Simulation summary

Task: estimate the DFT (PBEsol) result for Cd at the Sr position in SrCu2O3 (space group Cmmm) (1 in 6).
Answer: energy of substitution 4.49 eV